orthorhombic B2Al2P3As (space group Amm2)
functional: DFT (r2SCAN)
lattice constant a: 3.541 Å
lattice constant b: 7.035 Å
lattice constant c: 10.53 Å
density: 3.083 g/cm³
mean distance to the nearest neighbour: 2.132 Å
mean distance from As to its 4 nearest neighbours: 2.246 Å

lithium fluoride, neutral fluorine vacancy, supercell of 32 atoms, under lithium-rich conditions
functional: DFT (PBE)
formation energy: 1.04 eV

orthorhombic Sn4SiGe3O16 (space group Imm2)
functional: DFT (PBE)
hole mass (harmonic mean over directions): 1.539 m_e
highest zone-centre vibration of the computed cell: 788.7 cm⁻¹

β-Si3N4 (space group P63/m), neutral N vacancy (site 1 of 2), 28-atom cell, N-rich
functional: PET-OMat-S+D3(BJ) (machine-learned potential)
formation energy: 5.19 eV

tetragonal Nb4CN2 (space group I-4m2), neutral niobium vacancy (5-fold site), vs. pure elements, 35 atoms/cell
functional: r²SCAN+SOC
remark: doubtful: it includes the strain energy of another functional's geometry
formation energy: 2.79 eV

monoclinic Ta2Nb4O15 (space group Cm)
functional: MACE-MPA-0 (machine-learned potential)
formation energy: -2.77 eV/atom

NaY2ScS4 (space group C2/m)
functional: DFT (r2SCAN)
density of states within about 0.2 eV of the Fermi level: 0.339 states/eV per atom

rhombohedral InGaAl2P4(11-20) (space group R3m), 9.8 Å thick film
functional: DFT (PBE)
electron affinity: 4.44 eV

tetragonal Sr6SnGeO2 (space group P4/mmm)
functional: DFT (PBEsol)
volume: 25.7 Å³/atom

monoclinic Sc3GaN4 (space group Pm)
functional: DFT (PBE)
lattice constant a: 4.544 Å
lattice constant b: 3.622 Å
lattice constant c: 6.363 Å

CuPt-ordered Ga2AsSb (space group R3m), neutral As vacancy, 28-atom cell, from the pure elements
functional: DFT (r2SCAN)
formation energy: 3.02 eV

rhombohedral Li4NiHg2Sn (space group R3m)
functional: WC
density of states within about 0.4 eV of the Fermi level: 0.357 states/eV per atom

quicklime(001), 19.4 Å thick film
functional: DFT (PBE)
electron affinity: 1.12 eV
observed: CaO (Fm-3m): electron affinity 1 eV

3R-tantalum disulfide, two-dimensional crystal, 1 monolayer
functional: DFT (LDA)
cleavage energy: 0.25 J/m2

trigonal Sn2Si3Ge3C2 (space group P3m1)
functional: DFT (PBE)
density of states within about 0.4 eV of the Fermi level: 0.194 states/eV per atom

orthorhombic Mg6As2BiSb (space group Fmm2), neutral arsenic vacancy, 30-atom simulation cell
functional: PBE+D3(BJ)
remark: doubtful
net spin moment of the cell: 0.000 μB
largest spin moment on one atom: 0.000 μB